According to optB88-vdW//rev-vdW-DF2, the reaction TiCpCl3* → TiCl3* + (Cp)* on Al-terminated Al3Ti(110) precovered with 7.1 CH3 per nm² (1.4 nm² cell) (remark: the same calculation in rev-vdW-DF2 missed its lab check on clean surfaces' barriers; an adsorbed state may be short-lived; the layer has a lower arrangement that the search missed; the program warned about an electronic state; the layer rearranges into a lower form than its reference; the search may have missed a lower arrangement of the layer; the layer is metastable; only an estimate, as no saddle converged) has a reaction barrier measured from the adsorbed reactant of 3.76 eV.
According to r²SCAN+rVV10, a short-circuited TiN(111)/Hf0.5Zr0.5O2(001)/TiN(111) capacitor with a polar Pca2_1 film and Ti-terminated electrodes (8 cation planes thick, ordered alloy, rock-salt TiN strained to fit the film, abrupt single-domain model, polarization counted from cubic fluorite, polarized from bottom to top, with one added H atom between cation planes 7 and 8 from the bottom, one per 79 Å², neutral cell, planes counted from the interface that the polarization points away from) (remark: not checked against measurements; the film became distorted at an interface) has an average cation Bader charge in cation layer 7 of 2.54 e and an average cation Bader charge in cation layer 8 of 1.98 e.
At the r²SCAN+rVV10 level, the reaction O(surface) + 2 HBr(g) → 2 Br(surface) + H2O(g) on SnO2(110) (rutile, initially clean) following 1:2 O-to-Br exchange of 2.3 O/nm² (1.29 nm² cell) (remark: not checked against measurements; sensitive to the slab's thickness) shows a mean reaction energy between zero coverage and this coverage of -2.49 eV and an incremental reaction energy, averaged from 1.6 per nm² up to this coverage of -2.34 eV.
According to r²SCAN, an O atom (bonded to 3 In and 1 Ga; 2.45 Å from the defect) at an O vacancy (charge +2; the missing O was bonded to 2 In and 2 Ga; nearest metals Ga at 2.0 Å, Ga at 2.1 Å, In at 2.6 Å, In at 2.7 Å and In at 3.6 Å) in amorphous oxide of In and Ga in the atomic ratio 3:1 (remark: not checked against measurements; a learned potential made the glass; without the cell's charged background, about 0.2 eV higher per unit of positive charge; with the core hole its sign may differ) has an initial-state oxygen 1s core-electron binding energy minus its mean value in the film without defects of 0.37 eV and an initial-state O 1s core-level shift (CLS) from the same atom's binding energy in the pristine structure of 0.37 eV.
According to r²SCAN, an In atom (bonded to 5 O; 3.58 Å from the defect) at interstitial H (charge -1; as H on metal; nearest metals In at 1.9 Å, In at 2.8 Å, In at 2.8 Å, In at 3.1 Å and In at 3.5 Å) in In2O3 in the amorphous phase (remark: such values missed their lab check, which had only other elements; a learned potential made the glass; usually not the lowest form at this charge) has a ¹¹⁵In quadrupolar coupling constant C_Q of 282 MHz and a ηQ of 0.38.
At the DD-PBE0 on HSE06 geometries level, the germanium–oxygen complex (Ge_Ga–O_i) in beta-gallia (charge 0, spin 1/2, on the Ga site with 4 O at a mean 1.84 Å, about C1 symmetry) (remark: this charge is never the stable one) shows a combined contribution of all gallium atoms to the net spin magnetisation of -0.01 electrons, a combined contribution of all germanium atoms to the net spin magnetisation of 0.00 electrons and a combined contribution of all oxygen atoms to the net spin magnetisation of 1.01 electrons.
According to RPBE on r²SCAN geometries, substitutional lithium in tantalum metal in P4_2/mnm (the lowest of the inequivalent sites) (remark: not checked against measurements) has a heat of solution of Li from bulk lithium of 1.50 eV.
According to r²SCAN, tin at the coincidence-lattice interface between Mo(110) and the N-terminated (000-1) face of wurtzite-structure AlN (substituting on the most compressed Mo site, one solute atom per 0.84 nm², matched at 6:5 surface cells, rotated by 19.5°, AlN strained by 1.4% and -0.6%) (remark: not checked against measurements; an idealized interface, with no sites tried inside the AlN) has an energy change on moving the solute from a substitutional site in bulk Mo to the segregation site of 0.11 eV.
At the harmonic transition-state theory on rev-vdW-DF2 level, the reaction SiH2Cl2* → SiHCl2* + H* on Co/Si-terminated CoSi(100) precovered with 8.5 Cl per nm² (1.17 nm² cell) (remark: this method missed its lab check on clean surfaces' barriers; the surface itself rearranges; it may split as it lands; getting through the layer probably has a higher barrier) shows a log10 of the forward rate coefficient in s⁻¹ at 200 °C of 2.7, a log10 of the forward rate coefficient in s⁻¹ at 300 °C of 4.2 and a log10 of the forward rate coefficient in s⁻¹ at 400 °C of 5.3.
At the PBEsol on HSE06 geometries level, tungsten incorporated on the gallium sublattice in indium gallium zinc oxide in P2/m (Ga and Zn ordered in rows, charge +2, spin 1/2, about Cs symmetry) (remark: sensitive to the k-mesh) shows a combined contribution of all gallium atoms to the net spin magnetisation of 0.05 electrons, a combined contribution of all indium atoms to the net spin magnetisation of 0.03 electrons, a combined contribution of all oxygen atoms to the net spin magnetisation of 0.34 electrons, a combined contribution of all tungsten atoms to the net spin magnetisation of 0.55 electrons and a combined contribution of all zinc atoms to the net spin magnetisation of 0.02 electrons.
According to ωB97M-V/SMD//B3LYP-D4, the conversion of SiF3(CH2SiH3) and H2O2 to SiF3(OCH2SiH3) and H2O in an aqueous medium (undissociated molecules at 1 mol/L in pure water, no explicit solvent) (remark: checked against only a few measurements) has a reaction Gibbs energy ΔrG at 25 °C of -290.3 kJ mol⁻¹ and a reaction energy (electronic, no ZPE or thermal corrections) of -305.4 kJ mol⁻¹.
According to PBE0-D3(BJ)//ωB97X-D3(BJ), the gas-phase dissociative electron attachment e⁻ + MnCp(C2H4)(CO)2 → Mn(C2H4)(CO)2 + Cp⁻ (remark: not checked against measurements; the double hybrid and the other functionals disagree) has a thermodynamic threshold (T = 0 K) of 1.63 eV.
According to r²SCAN molecular dynamics, the recoil ejection of WO from the surface of initially bare W(110), then modified (added O: 3.5 per nm²) (kick along the outward normal to the group WO as a whole with ligands that it shared with its neighbours, which has 10 W-W and 2 O-W bonds to the surface and whose W lies 1.15 Å below the highest atom, 0.85 nm² cell at 0 K, one trajectory after a recoil of 11.77 eV, the departing fragment being the kicked atoms with any ligands that hung on them, less any that have broken away) has an upward displacement of the departing fragment at t = 195.16 fs of 3.52 angstrom, an upward displacement of the departing fragment at t = 267.15 fs of 4.02 angstrom and an upward displacement of the departing fragment at t = 363.15 fs of 4.51 angstrom.
At the r²SCAN level, InGaZnO4 (space group R3m) doped with 3.1×10²¹ cm⁻³ Ge on 25% of the Zn sites (crystal with Ga and Zn in separate layers, periodic array of neutral dopants, at the undoped r2SCAN lattice, site symmetry m, no spin-orbit coupling) (remark: not checked against measurements; the host is distorted throughout the cell; the valence band edge is ill-defined) shows a doping shift ΔEv of the lowest-energy component of the split VB edge of -1.237 eV, a spectral weight carried by the lowest component of the split valence band maximum of 9 %, a valence band edge shift due to doping (second split component from the bottom) of -0.403 eV, a spectral weight of the second-lowest sublevel of the split valence band edge of 12 %, an energy shift with doping of the third-lowest level split from the valence band edge of 0.020 eV and a spectral weight of the third-lowest level into which the valence band edge splits of 10 %.
At the r²SCAN+rVV10 level, a 6-atom Re cluster on the bare NiAl(110) surface (unreacted with the surface) (remark: this method missed its lab check; the program warned about an electronic state) shows a total energy difference, heaped or upright configuration minus flat-lying configuration of 0.35 eV.
At the LAK on r²SCAN geometries level, an O atom (bonded to 3 In and 1 Zn; 3.89 Å from the defect) at an O vacancy with one H 2.9 Å away (charge -1; as H on metal; the missing O was bonded to 2 In, 1 Ga and 1 Zn; the metals nearest to the vacant site are Ga at 1.6 Å, In at 1.9 Å, Zn at 2.3 Å, In at 2.3 Å and Zn at 3.0 Å) in amorphous In-Ga-Zn-O (In:Ga:Zn = 2:1:1) (remark: such values missed their lab check; a learned potential made the glass; it may ionize in a larger cell; metals trap two of the electrons, and in HSE06 such forms are almost never as stable as charge +1) shows an oxygen-17 quadrupolar coupling C_Q of -1.39 MHz.